Computed values

HSE06 gives CaGeF6 (Imma) a calculated min. direct gap of 6.87 eV.